- VAu [P21/m], (010)-oriented surface, d_slab = 5.5 Å: PBEsol work function φ 4.4 eV
- In2Ga4Te5Se, As(Te) center (site 3 of 5) in a sheet, 1 out of 15: LDA (remark: doubtful) total spin magnetic moment of the cell 0.109 μ_B, highest spin magnetic moment among all atomic sites 0.017 μ_B
- Ga4Al3P3As4 [Cm], neutral H interstitial, 28-atom cell: r²SCAN50 (remark: doubtful: the run may have ended in a false, metastable or unconverged electronic or spin state) theoretical largest energy gap near the Fermi level 1.595 eV, theoretical energy of the lowest unoccupied state relative to the highest occupied state 0.000 eV, total spin magnetic moment of the cell 0.500 μ_B, highest spin magnetic moment among all atomic sites 0.056 μ_B
- B5N4P [Imm2], neutral Li interstitial, 70-atom cell, from the pure elements: PET-MAD-S 1.6+D3(BJ) (machine-learned potential) (remark: doubtful: the cell isn't fully relaxed) ΔE_f 3.6 eV
- RuZn2Si [P63/mmc], (10-10)-oriented surface, d_slab = 3.4 Å: r²SCAN+SOC surface energy 1.7 J/m2
- V2Se3 [Cm]: PBEsol lattice parameter along the a axis 5.993 Å, length of lattice vector b 10.31 Å, lattice parameter c 6.152 Å, theoretical density 6.316 g/cm3, average nearest-neighbour interatomic distance 2.429 Å, angle β between the conventional lattice vectors a and c 110.4 deg
- Zr3NbC4 [Cmmm], neutral H(i) center, 32 atoms per supercell: MS-B86bl N(E) within ~0.4 eV of E_F 0.244 states/eV per atom
- Mg2ScTi3S8 [R-3m], neutral Ti vacancy, 28-atom cell: r²SCAN N(E) within ~0.4 eV of E_F 0.311 states/eV per atom
- Sc2C [P-3m1], Si substituting for C, 1 in 9: TM N(E) within ~0.4 eV of E_F 0.827 states/eV per atom
- Rh5CuAl6 [Immm], (001) surface, 12.8 Å film: HSE06 N(E) within ~0.2 eV of E_F 0.280 states/eV per atom
- TaWAu, (100)-cut slab, t ≈ 8 Å, outermost Au atoms replaced with Ag: HSE06 N(E) within ~0.2 eV of E_F 0.517 states/eV per atom
- Mg6Sn5Bi [Immm], (001)-oriented surface, d_slab = 21.7 Å: PBEsol N(E) within ~0.2 eV of E_F 0.471 states/eV per atom
- CuHg2AlSe4 [I-4], Pb(Al) center, 1 out of 4: TM theoretical energy of the lowest unoccupied state relative to the highest occupied state 0.000 eV
- Bi2SSe2 [C2/m], Ge(Bi) center, 1 out of 14: LDA (remark: doubtful: the moment doesn't fit the electron count, so bands are partly filled on this k-mesh) theoretical energy of the lowest unoccupied state relative to the highest occupied state 0.000 eV
- Cu4TiSiSe2Te4 [Cm]: MACE-MPA-0 (machine-learned potential) (remark: doubtful: the cell and its end members may not have kept one structure) energy relative to the composition-weighted average of Cu2TiSeTe2 and Cu2SiSeTe2 in their Cmc21 forms 43.35 meV/atom
- ordered GeS0.25Se0.75 [P21/m], two-dimensional structure, 1L: r²SCAN+rVV10 (remark: doubtful: it relaxed to a cell whose proportions differ from the given one's by over 8%) orientationally averaged effective hole mass (harmonic average) 0.323 m_e